| crystal | symmetry | system | method | remark | result |
|---|---|---|---|---|---|
| vapor-phase ligand metathesis of TaH₂(CH₃)Cl₂ with SiH₄ giving TaH₃Cl₂ and SiH₃CH₃ | - | - | ωB97X-D3(BJ) | - | newly formed Ta–H bond distance in product 1 1.73 Å; Mayer bond order of the new Ta-H bond in the first product 0.95; first product's Hirshfeld charge on tantalum 0.52 e; Si–C internuclear separation for the new bond in the second-listed product 1.87 Å; Mayer bond order between the newly bonded Si and C atoms in the second product 1.10; Hirshfeld charge at the Si center of the second product 0.31 e |
| free-standing (001) slab of monoclinic (P21/c) Hf₀.₅Zr₀.₅O₂ with 6 cation layers | - | Hf and Zr in alternate planes, 2×1 cell, bare, doped with 1 Ge for Hf per 53 Å² cell, dopants in the outermost cation layer at the face with the lower vacuum level before doping | one-shot HSE06 on r2SCAN+rVV10 orbitals and geometries | not checked against measurements; includes a lasting rearrangement of the host | ΔE_sol(Ge) (rutile GeO₂ in, monoclinic HfO₂ out) -0.593 eV per Ge |
| Mo3Si | Pm-3n | Ge migration by the vacancy mechanism, on Mo's site, paired with a vacancy of Mo | PBEsol on r2SCAN geometries | not checked against measurements | vacancy–solute binding energy, positive for attraction 0.60 eV |
| diamond cubic Si | Fd-3m | Ir on Si's site, charge -1, no free-carrier scattering, 1e20 defects/cm³ | r2SCAN + T-matrix and Boltzmann transport | this method missed its lab check on dopants that give free carriers; rough, as its electronic state depends on the k-points | κL (300 K, boundary MFP 20 nm) 11.8 W/mK; κL (300 K, boundary MFP 100 nm) 19.8 W/mK; κL (300 K, boundary MFP 1000 nm) 25.2 W/mK |
| zircon-type hafnium silicate | - | interstitial platinum | HSE06 hybrid DFT | - | minimum Pt–Si interatomic distance in charge state -4 2.30 Å |
| tungsten carbide | P6̄m2 | interstitial germanium | RPBE on r2SCAN geometries | not checked against measurements; it pushes an atom of C off its site | E_sol(Ge) vs. bulk Ge 8.84 eV |
| zircon-type ZrSiO₄ | - | lanthanum substituting for zirconium, q = 0, S = 1/2, approximately C1 symmetry | HSE06 hybrid DFT | the defect's images may have set the spin's place | net unpaired spin on all lanthanum atoms combined 0.00 electrons; net unpaired spin on all oxygen atoms combined 1.03 electrons; net unpaired spin on all silicon atoms combined -0.01 electrons; net unpaired spin on all zirconium atoms combined -0.02 electrons |
| amorphous mixed oxide of indium, gallium and zinc in the atomic proportions 1:4:1 | - | O atom (bonded to 2 Ga and 1 Zn; 3.69 Å from the defect) at an O vacancy holding two H (charge +2; as one H on metal and a hydroxyl; the missing O was bonded to 1 In, 1 Ga and 1 Zn; nearest metals Ga at 2.0 Å, In at 2.2 Å, Zn at 2.2 Å, Ga at 3.2 Å and Ga at 3.8 Å) | r2SCAN meta-GGA | not checked against measurements; a learned potential made the glass; without the cell's charged background, about 0.2 eV higher per unit of positive charge; with the core hole its sign may differ | initial-state O 1s binding energy relative to the average for oxygen in the defect-free film -0.01 eV; initial-state contribution to the O 1s binding energy shift, referenced to the same atom with no defect present 0.01 eV |
| galena (lead sulfide) | Fm3̄m | lanthanum substituting for lead | r2SCAN+rVV10 with HSE06 band edges | a further charge may be stable; this method missed its lab check | highest stable defect charge state 1 e; lowest stable charge state 0.00 e |
| molybdenum phosphide | P6̄m2 | silver diffusing by the vacancy mechanism, substituting for P, as a complex with a vacant P site | optB86b-vdW on r2SCAN geometries | the same calculation in r2SCAN missed its lab check | diffusion activation energy at constant vacancy concentration 1.73 eV |
| CH₂C(CH₂)N/NiSi(010) (Ni/Si-terminated, axis convention b < a < c) | - | - | rev-vdW-DF2 | this method missed its lab check | formation energy (gas-phase references: CH₄, NH₃, H₂) 2.20 eV |
| HiPr-amd adsorbed on Al-terminated NiAl(100) | - | HiPr-amd: N,N'-diisopropylacetamidine | r2SCAN+rVV10//rev-vdW-DF2 | the same calculation in rev-vdW-DF2 missed its lab check | E_ads (negative if bound) -3.03 eV; formation energy (gas-phase references: CH₄, NH₃, H₂) 4.58 eV |
| hydroxylated m-HfO₂(001) with 7.6 bridging OH/nm² | - | band of the O-H stretch of hydrogen-bonded OH bonded to two Hf (the higher in wavenumber of 2 such; one mode per cell) at the reacting site after the step O-H* + (O)2HfCl2* → (O)3HfCl* + HCl (earlier: HfCl4 binds at O-H and loses Cl as HCl, then the grafted group loses Cl as HCl to another O-H; one surface proton had also moved), supercell cross-section 1.1 nm² | DFT (PBEsol) | not checked against measurements; the product may have lower forms | surface-normal component of the infrared intensity per cell 2.4 km/mol |
| MgZnSe₂ | P4̄m2 | carbon substituting for magnesium, alloy with ordered site occupancies | HSE06 hybrid DFT | - | highest stable defect charge state 2 e; lowest stable charge state -2 e |
| RuO2 | P42/mnm | (110) surface, rutile-type structure, 15.8 Å slab, relaxed in the 1×1 cell, cut between atomic planes 0.70 Å apart, with O outermost on both sides, for the Ru atom 1.07 Å below the outermost atom | r2SCAN meta-GGA | - | outward displacement from the ideal bulk position 0.10 Å; lateral displacement relative to the bulk-terminated position 0.00 Å; net Bader charge 1.90 e; shortest ruthenium-oxygen distance 1.889 Å |
| BN | F-43m | Ni on B's site, charge +1, spin 1, about Cs symmetry, nucleus: Ni with 4 N at 1.77 Å, part of the defect and with the most spin | DD-PBE0 on HSE06 geometries | transition-metal guests' couplings missed their lab check; much of the isotropic part may be the PAW potential's error; the orbital term is left out, and may be large | ⁶¹Ni isotropic hyperfine coupling constant a_iso 48.0 MHz |